DFT results

Crystal  Symmetry  Case  Method  Result  observed
HfVAl6  #123  -  DFT (PBEsol)  bulk modulus 118 GPa  -
GaTaO4  #65  [100] axis strained uniaxially by +3%  QSGW  calculated smallest direct gap 4.545 eV  -
zinc blende CdS  -  +1.5% shear deformation between [110] and [001]  GW (G0W0@r2SCAN)  calculated band gap 2.20 eV  unstrained CdS (zincblende, F-43m): band gap = 2.4 eV (300 K, direct)
L21 TiPd2Sn  -  -  DFT-LDA  formation energy -0.65 eV/atom  -